Crystal; System; Functional; Remark; Initial-state Zn 1s core-level shift (CLS) from the mean Zn binding energy in the defect-free film [eV]; Initial-state Zn 1s core-level binding energy shift relative to the same atom in the defect-free structure [eV]
amorphous InZnO_x (In/Zn = 1/5); "Zn atom (bonded to 4 O; 3.23 Å from the defect) at an O vacancy holding one H (charge -1; as H on metal; the missing O was bonded to 1 In and 3 Zn; nearest metals Zn at 1.6 Å, Zn at 1.9 Å, In at 2.1 Å, Zn at 2.5 Å and Zn at 3.1 Å)"; r²SCAN; "not checked against measurements; a learned potential made the glass; it may ionize in a larger cell; metals trap two of the electrons, and in HSE06 such forms are almost never as stable as charge +1; without the cell's charged background, about 0.2 eV higher per unit of positive charge; with the core hole its sign may differ"; -0.22; -0.14
amorphous InZnO_x (In/Zn = 1/2); "Zn atom (bonded to 5 O; to 4 O without the defect; 2.40 Å from the defect) at interstitial H (charge -1; as a hydroxyl; nearest metals Zn at 2.4 Å, Zn at 2.4 Å, Zn at 2.4 Å, Zn at 2.4 Å and In at 2.5 Å)"; r²SCAN; "not checked against measurements; a learned potential made the glass; it may ionize in a larger cell; metals trap two of the electrons, and in HSE06 such forms are almost never as stable as charge +1; without the cell's charged background, about 0.2 eV higher per unit of positive charge; with the core hole its sign may differ"; -0.32; -0.17